Computed values

Formula	Symmetry	Case	measured	Method	Electron affinity χ [eV]
antimony triselenide (Sb2Se3)	Pnma	two-dimensional structure, thickness of 2 layers	Sb2Se3 (Pnma): electron affinity 4.15 eV	PBE+rVV10L	4.28
zinc-blende magnesium telluride	-	(110)-oriented surface, t_film = 20.7 Å	-	HSE	3.19